* La2BeGeO6 in Fm-3m: HSE06 net magnetic moment 0.0 μB per atom
* Ta$_4$CN$_4$ in I4/m, No. 87: r2SCAN net magnetic moment 0.0 μB per atom